Calculated properties

At the rev-vdW-DF2 level, a supported cluster of 4 silver atoms on bare β-Si<sub>3</sub>N<sub>4</sub>(0001) (adsorption only, no surface reaction) (remark: the same calculation in r2SCAN+rVV10 missed its lab check; the surface is metastable, as it has a lower form) shows an energy of the heaped or upright form less the flat-lying form of -0.05 eV.

According to HSE06-D3(BJ)//r²SCAN+rVV10, an inhibitor layer of (dimethylamino)trimethylsilane (bound by SiMe3(NMe2) + H* → SiC3H9* + C2H7N) on hydroxylated monoclinic ZrO<sub>2</sub>(-111) facet bearing 4.5 bridging OH groups per square nanometer (cell footprint 1.33 nm²) (remark: r2SCAN+rVV10 missed its lab check on layers' densities and losses) has a differential reaction energy per molecule between coverages of 0 and 0.8 nm⁻² of -1.18 eV, a differential reaction energy per molecule between coverages of 0.8 and 1.5 nm⁻² of -1.25 eV, a differential reaction energy per molecule between coverages of 1.5 and 2.3 nm⁻² of -1.39 eV, a differential reaction energy per molecule between coverages of 2.3 and 3 nm⁻² of -1.10 eV and a differential reaction energy per molecule between coverages of 3 and 3.8 nm⁻² of 0.63 eV.

According to PBEsol, LiTaO<sub>3</sub> (R3c) (LiNbO<sub>3</sub>-type crystal, [0001] compressive loading, cell otherwise free to relax) has a true stress in compression at 0.8% strain of 1.78 GPa, a true stress in compression at 2% strain of 4.44 GPa, a true stress in compression at 4% strain of 8.87 GPa, a true stress in compression at 6% strain of 13.3 GPa, a true stress in compression at 8% strain of 17.6 GPa and a true stress in compression at 10% strain of 22.1 GPa.

According to rev-vdW-DF2, CO adsorbed on the Al/Co-terminated CoAl(110) surface has a shortest interfacial C–Co bond, adsorbate C to surface Co of 1.73 Å and a C–O bond length in the adsorbate of 1.16 Å.

According to LC-ωPBE-D3(BJ)/SMD//B3LYP-D4, Si-C cleavage by HF<sub>2</sub>⁻(aq) in Si(CH<sub>2</sub>SiH<sub>3</sub>)<sub>2</sub>(OH)-CH<sub>2</sub>SiH<sub>3</sub> (cluster model for SiC or SiCO) (1 M etchant, 3 more waters treated explicitly, associative channel) (remark: this method missed its lab check) has a free energy of the pre-reaction complex with respect to the isolated reactants at 25 °C of 21.8 kJ/mol, a Gibbs free energy of the first transition state (Si-F bond formation) relative to the separated reactants at 25 °C of 85.1 kJ/mol, a free energy of the adduct intermediate relative to the isolated reactants at 25 °C of 67.6 kJ/mol, a Gibbs free energy change ΔG on going from the separated reactants to the second TS (Si–C scission and hydrogen transfer) at 25 °C of 172.2 kJ/mol and a Gibbs energy ΔG of the post-reactive complex relative to the reactants at infinite separation (25 °C) of -65.8 kJ/mol.

At the CCSD(T)//ωB97X-D3(BJ) level, the gas-phase dissociative electron attachment e⁻ + SnH2Ph → SnHPh + H⁻ (remark: not checked against measurements) shows a 0 K thermochemical threshold energy of 1.17 eV.

According to PBEsol, the Σ3 (441)/(225)[1-10] asymmetric tilt grain boundary in CsCl-type RuAl (remark: not checked against measurements) has a work of separation, W<sub>sep</sub> of 4.22 J/m^2.

According to G0W0 from r²SCAN + r²SCAN relaxation energies, Ru on Ti's site in tetragonal BaTiO3 (P4mm) (remark: the perfect host is probably unstable at 0 K; less sure for a partly filled d or f shell; a charge may not be stable; the host's gap is unsure; not converged with the cell's size; not checked against measurements) has a (1−/2−) double acceptor level above the valence band of 2.39 eV.

At the HSE06 on r²SCAN geometries level, LiNbO<sub>3</sub> (R3c) (LiNbO<sub>3</sub>-type, uniaxial strain perpendicular to (0001), lateral lattice parameters fixed) (remark: past the first instability in r2SCAN; on a coarse k-mesh that may miss the band edges) shows a band-gap energy at the highest point of the r2SCAN stress–strain curve of 5.15 eV.

According to HSE06 on r²SCAN geometries, an O atom (bonded to 3 In and 1 Ga; to 2 In and 1 Ga without the defect; 2.75 Å from the defect) at interstitial H (charge -1; as H on metal; nearest metals In at 1.7 Å, Ga at 2.3 Å, In at 3.0 Å, Ga at 3.2 Å and Ga at 3.2 Å) in amorphous indium gallium oxide with an atomic In:Ga ratio of 3:1 (remark: such values missed their lab check; a learned potential made the glass; the structure isn't a minimum in HSE06; usually not the lowest form at this charge; includes a lasting rearrangement of the glass) has a NQCC C_Q for ¹⁷O of -3.23 MHz.

At the RPBE level, the bcc molybdenum (110) junction containing 3.6 chlorine atoms per square nanometre at the interface (written bottom/top, parallel close-packed rows) (remark: the same calculation in r2SCAN missed its lab check; an idealized interface) shows a work of separation for the easiest cleavage plane of 2.52 J/m^2.

According to rev-vdW-DF2//r²SCAN+rVV10, the reaction MgBr2* → Mg vacancy + MgBr2(g) at a top Mg atom (originally bonded to 5 F) on (110) facet of MgF<sub>2</sub> (simulation cell with a 1.58 nm² cross-section parallel to the surface) (remark: not checked against measurements; a state may be metastable) has a ΔE<sub>des</sub> of the etch product of 3.53 eV.

At the ωB97M-V//ωB97X-D3(BJ) level, gaseous [NbF5]2 (name: niobium pentafluoride dimer) (remark: not checked against measurements) shows an IE_ad of 12.89 eV, a VEA of 2.01 eV, an AEA of 2.98 eV and a vertical detachment energy (VDE) of the anion of 3.96 eV.

At the transition-state theory on ωB97M-V//r²SCAN+rVV10 level, the reaction OH* + BuSH → SBu* + H2O (BuSH = butanethiol) on amorphous InGaZnO<sub>4</sub> with 6.9 OH/nm² (1.16 nm² supercell, gas pressure 10 Pa) (remark: r2SCAN+rVV10 missed its lab check on sticking probabilities; one patch of a glass that a learned potential made; the slab has a lower form) shows a log10(r<sub>net</sub> / s⁻¹) per site at 150 °C, competing reactions neglected of 4.3, a log10(r<sub>net</sub> / s⁻¹) per site at 250 °C, competing reactions neglected of 3.6, a log10(r<sub>net</sub> / s⁻¹) per site at 350 °C, competing reactions neglected of 2.9 and a log10(r<sub>net</sub> / s⁻¹) per site at 450 °C, competing reactions neglected of 2.3.

According to r²SCAN+rVV10, the reaction Hf(NMe2)4 → Hf(NMe2)3* + NMe2* (dissociative adsorption) on bare rutile TiO2(110) (cell cross-section 1.15 nm² parallel to the surface) (remark: not checked against measurements; charge probably enters the slab's conduction band, so it's sensitive to the k-mesh and method; sensitive to the slab's thickness) has an adsorption energy of the reactant before it reacts (negative values mean binding) of -2.67 eV.

At the HSE06 level, a Ga vacancy near the interface of Al2O3 on GaN(0001) (1.6 Å into the GaN from interface 2, the N face, (000-1), of GaN against Al2O3, at a site bonded to 4 N) (remark: one site in one model) shows a total spin magnetic moment (q = 0) of 3 μB, a d<sub>min</sub>(N–N) across the vacancy, q = 0 of 3.38 Å and a Hirshfeld spin population of the most spin-polarized atom, N, charge state 0 of 0.77 μB.